{"formula": "Sn2AsBr", "sg": "Amm2", "xc": "r2SCAN+rVV10", "remark": "doubtful", "DOS within ~0.2 eV of E_F [states/eV per atom]": 0.085}